[r2SCAN on r2SCAN+rVV10 geometries] α-cristobalite SiO₂(101) slab with single (Q3) silanols at a coverage of 4.9 nm⁻², C atom (bonded to 3 H and C; one of 4 alike) of intact adsorbed Ti(OEt)4, coverage 0.61 × 10¹⁴ cm⁻²: Bader charge of C (ground state) = 0.09 e, Bader charge of C (with the core hole, counting its charge) = -1.09 e, adsorbate's gain of Bader electrons with the core hole (which overstates the charge transfer) = 0.05, range of the initial-state C 1s shifts over the like atoms (highest less lowest) = 0.09 eV
[r2SCAN meta-GGA] monoclinic HfO₂ (P2₁/c, No. 14), silicon-nitrogen pair (Si_{Hf}–N_{O}), q = +3, 3-fold coordinated O site, host O–Hf bond lengths 2.04–2.14 Å: Bader charge of O (mean over 2 atoms 1.9 Å from the defect's centre) = -0.88 e, Bader charge of O (one atom 2.2 Å from the defect's centre) = -1.48 e, Bader charge of O (one atom 2.3 Å from the defect's centre) = -1.48 e, Bader charge of O (mean over 2 atoms 2.7 Å from the defect's centre) = -1.48 e, Bader charge of Hf (one atom 2.8 Å from the defect's centre) = 2.62 e, Bader charge of O (mean over 2 atoms 3.1 Å from the defect's centre) = -1.30 e
[HSE06 on r2SCAN geometries] amorphous InGaZnO₄, O atom (neighbours Ga at 1.81 Å (which has 4 O), In at 2.14 Å (5 O), In at 2.60 Å (6 O); 2.55 Å from the defect) at interstitial H (charge -1; as H on metal; nearest metals Ga at 1.6 Å, In at 2.1 Å, In at 2.7 Å, Zn at 3.3 Å and In at 3.4 Å) (remark: such values missed their lab check; a learned potential made the glass; usually not the lowest form at this charge): quadrupole coupling C_Q of ¹⁷O = 4.70 MHz, field-gradient asymmetry η = 0.75
[RPBE//rev-vdW-DF2] Ru(C2H5)(CO) adsorbed on Ru(10-15) (remark: the same calculation in rev-vdW-DF2 missed its lab check): formation energy (against Ru(s), CH4(g), H2O(g) and H2(g)) = 2.84 eV
[r2SCAN+rVV10] silicon (100) surface in the 2×1 reconstruction with one hydrogen atom bonded to each dimer atom, C atom (in C4H9O; bonded to 3 H and C) of reacted butanal (turned into C4H9O (with H from the slab, on Si)), coverage 0.85 × 10¹⁴ cm⁻² (remark: other products may be lower): bond length C-H = 1.09 Å, bond length C-C = 1.52 Å, height above the adsorbate-free surface's top heavy atom = 3.8 Å
[transition-state theory on rev-vdW-DF2//r2SCAN+rVV10] bare W(110) slab, H2 adsorbed on a full inhibitor layer of hexafluoroacetylacetone (enol) (bound by Hhfac → C5HO2F6* + ½ H2; 2.0 per nm²), lateral cell area: 1.48 nm² (remark: r2SCAN+rVV10 missed its lab check on layers' densities and losses; the adsorbed molecule has a nearly broken bond): Arrhenius activation energy of molecular desorption (250 °C) = 0.44 eV, log10 of the rate constant of molecular desorption in s⁻¹ (150 °C) = 9.9, log10 of the rate constant of molecular desorption in s⁻¹ (250 °C) = 10.9, log10 of the rate constant of molecular desorption in s⁻¹ (350 °C) = 11.6, log10 of the rate constant of molecular desorption in s⁻¹ (450 °C) = 12.1
[r2SCAN+rVV10//rev-vdW-DF2] acac* + CH₃CH₂OH* → Hacac* + CH₃CH₂O* on Ni(111), Hacac: acetylacetone (enol), acac: acetylacetonate (remark: not checked against measurements): reaction energy (each species adsorbed separately) = -0.16 eV